DFT results

Task: estimate the HISS result for Cu3AsS4 in P-43m (remark: doubtful: the average over energy may be far from the value at the Fermi level itself, and can even change the other way).
Answer: density of states within about 0.4 eV of the Fermi level 0.029 states/eV per atom

Task: estimate the r2SCAN result for Hf2Co2Zn in Immm.
Answer: volume 15.1 Å³ per atom

Task: estimate the r2SCAN+rVV10 result for a neutral As-site vacancy (V_As) in RbK2Cu3As2 in R-3m (periodic cell with 32 atoms) (remark: doubtful: the moment doesn't fit the electron count, so bands are partly filled on this k-mesh).
Answer: net spin moment of the cell 0.829 μB and largest spin moment on one atom 0.032 μB

Q: What does r2SCAN give for TiNb2Mo(110) surface in Fm-3m (11.3-Å-thick slab)?
A: The surface energy is 2.26 J/m².